compound & symmetry & case & method & remark & average electron effective mass [m0] \\
\hline
BiSbSeTe2 & R3m & - & r2SCAN+D3(BJ) & - & 0.17 \\
Bi3AsSb4Se6Te6 & Pm & - & r2SCAN+rVV10 & - & 0.23 \\
Ge3Sn3N8 & Pm & - & GGA-PBEsol & - & 0.16 \\
Al2GaB3N3P3 & P31m & - & revPBE & - & 0.28 \\
BiTeCl & P63mc & 2D form, 2L & DFT-LDA & - & 0.18 \\
AuGaGeTeSe3 & P1 & - & GGA-PBE & - & 0.07 \\
AlSe & C2/m & - & r2SCAN+D3(BJ) & - & 0.44 \\
NaLiH4O2Cl2 & Cmcm & - & GGA-PBE & - & 0.47 \\
PbCdI4 & P2/m & - & DFT-LDA & - & 0.56 \\
LiSc2NbO6 & Pm & - & GGA-PBEsol & doubtful & 2.26 \\
Ba4Sn3PbS8 & P1 & - & DFT-LDA & - & 0.32 \\
ZnSn3O4 & I4mm & 2D form, 2L & DFT-LDA & - & 0.83 \\
SnBiSbTe4 & R3m & 2D form, 2L & rev-vdW-DF2 & - & 0.10 \\
Pb5S4Se & Immm & - & r2SCAN meta-GGA & doubtful & 0.17 \\
Hf2TiSnS8 & Pm & - & PBE+D3(BJ) & doubtful: the gap is so narrow that the bands may be inverted & 0.44 \\
BAs & P3m1 & 2D form, 2L & PW91 & - & 0.32 \\
YInSSe2 & R3m & - & PBE+D3(BJ) & - & 0.61 \\
GeBi2Te4 & R3m & - & rev-vdW-DF2 & doubtful: the gap is so narrow that the bands may be inverted & 0.12 \\
Sb2Se2Te & Cm & - & r2SCAN+D4 & - & 1.00 \\
WMoS2Se2 & Cm & - & r2SCAN+D3(BJ) & doubtful & 0.65 \\
AlIn2GaO6 & R3 & - & GGA-PBE & - & 0.22 \\
In2Ga2SSe3 & Cm & - & r2SCAN+D3(BJ) & - & 0.14 \\
In2SeS & R3m & 2D form, 4L & DFT-LDA & - & 0.15 \\
HfZrTiSiO8 & I-4m2 & - & GGA-PBE & - & 1.78 \\